DFT-PBEsol run on Mg2InBi (Pmmn), (100) surface, 10.5 Å film finished: surface formation energy = 0.4 J m-2
DFT-HSE06 run on A15 PtV3, W_Pt, 1 out of 8 finished: substitution energy = 1.0 eV
GAM run on CaH4SeO6 (C2/c), neutral O vacancy (next to 1 Se), 24-atom cell, from the pure elements finished: energy of formation = 0.9 eV
DFT-r2SCAN run on Ir3Si (I4/mcm), Ge_Si, doped with 12.5% germanium finished: lattice parameter a = 5.249 Å, cell parameter along the c axis = 8.005 Å, mean dopant-site bond length (CN = 8) = 2.557 Å, relative variation of the volume per atom = 0.521 %